DFT results

WC gives the (100) surface of InAl4PSb4 (#82) (t_film = 19.2 Å) an ionization potential of 4.85 eV.

r2SCAN predicts that Mo substituting for Si in orthorhombic ZnSiN2 (Pna21) (1 in 8) has a net spin moment of the cell of 2 μB and a largest spin moment on one atom of 1.115 μB.

LDA predicts that the (100) surface of Ca2Cu2Ga (#71) (t_film = 6.3 Å) has a work function of 2.71 eV.

PET-OMat-S (machine-learned potential) predicts that the (10-10) surface of hexagonal sodium phosphide (#194) (t_film = 4.3 Å) has a surface energy of 0.40 J/m².

LDA gives Mo4N3 (#44) a density of states within about 0.4 eV of the Fermi level of 0.451 states/eV per atom.

HSE06 predicts that YPdAs (#129) has a density of states within about 0.4 eV of the Fermi level of 0.056 states/eV per atom.

r2SCAN predicts that the (001) surface of BaNCOI (#62) (t_film = 5.9 Å) has a surface energy of 0.26 J/m².

HSE06 predicts that ZrTiTa2Sn2Te12 (#1) (remark: doubtful: it includes the strain energy of another functional's geometry) has an energy of mixing from ZrTaSnTe6 and TiTaSnTe6 in the Cm structure of 2.025 meV/atom.